Computed values

- Ti3Hf2Zr3Si8 (Pmm2), on the lattice of Ti3Hf2Nb3Si8: PBE density of states within about 0.4 eV of the Fermi level 0.533 states/eV per atom